DFT-LDA predicts that rock-salt InN(001) surface (slab thickness = 11.6 Å) (remark: doubtful) has a density of states within about 0.2 eV of the Fermi energy of 0.085 states/eV per atom.
DFT (PBEsol) gives the (010) surface of SiO2 (Pna21) (7.1 Å film) an electron affinity of 4.40 eV. Experimentally, SiO2 (phase not stated) has an electron affinity of 0.9 eV.
r2SCAN meta-GGA predicts that Ti2CsCP (P4mm, no. 99) has a cell volume per atom of 24.6 Å^3/atom.
DFT (PBEsol) predicts that C40 TaSi2 (P6422) has a cell parameter a of 4.769 Å, a cell length c of 6.562 Å, a ρ_calc of 9.138 g/cm3, an average nearest-neighbor distance ⟨dNN⟩ of 2.569 Å and a minimum atomic pair distance r_min of 2.553 Å. Measurements on it find a = 4.784, c = 6.57 Å (hexagonal) and a density of 9.2 g/cm³.
PET-OMAD-S (machine-learned potential) gives a neutral Al vacancy (site 3 of 5) in NbWAl10 (P312) (36-atom cell, from the pure elements) a formation energy E_f of 1.83 eV.
r2SCAN meta-GGA predicts that the (100) surface of In5P4As (Imm2) (4.2 Å film) (remark: doubtful: it includes the strain energy of another functional's geometry) has a surface energy γ of 0.56 J/m^2.
MACE-MPA-0 (machine-learned potential) gives ZnCd2Se2Te (P3m1) a cell volume per atom of 30.0 Å^3/atom.
SevenNet-l3i5 (machine-learned potential) predicts that the neutral O vacancy (site 2 of 6) in Zn3CdMg2O6 (P3m1, no. 156) (48-atom host supercell, chemical potentials taken from the elemental phases) has a formation energy E_f of 3.86 eV.
DFT (PBE) predicts that a neutral Al vacancy in ZnInAlO4 (R3m) (49-atom cell) has a computed width of the largest electronic gap close to EF of 1.757 eV and a computed highest occupied to lowest unoccupied eigenvalue gap of 0.000 eV.
DFT (PBE) predicts that CrTa2Si6(001) surface (C222, no. 21) (slab thickness = 12.9 Å) (remark: doubtful: it includes the strain energy of another functional's geometry) has a surface energy γ of 2.22 J/m^2.
DFT (PBEsol) gives the (11-20) surface of alpha-MoB2 (P6/mmm) (6.0 Å film) a computed E_gap of 0.00 eV. As measured, bulk MoB2 (hexagonal, P6/mmm) has a band gap of 0 eV (metallic, no gap).
r2SCAN meta-GGA gives CdSiNSb(11-20) surface (P3m1, no. 156) (slab thickness = 5.9 Å) an average nearest-neighbor distance ⟨dNN⟩ of 2.020 Å, a film thickness (nucleus to nucleus) of 4.660 Å and a minimum atomic pair distance r_min of 1.627 Å.
DFT (PBEsol) gives Fe2TeSe (R-3m, no. 166) (remark: doubtful) a density of states within about 0.2 eV of the Fermi energy of 1.176 states/eV per atom and a Fermi velocity averaged over the Fermi surface of 2.294 10⁵ m/s.
PET-OMat-S (machine-learned potential) gives a Fe-on-Pt substitution (site 2 of 2) in PdPtGeSi (Pm, no. 6) (on 1 of 8 sublattice sites) a substitution energy of 0.83 eV.
DFT (PBEsol) predicts that the (010) surface of Ni2SiGe (Pmc21) (5.7 Å film) has an E_vac − EF of 4.43 eV.
HSE06 hybrid DFT gives 2H-GaCuO2 a computed width of the largest electronic gap close to EF of 2.419 eV and a computed highest occupied to lowest unoccupied eigenvalue gap of 2.419 eV. When GaCuO2 (delafossite) is measured, the optical gap is 3.6 eV (direct absorption edge).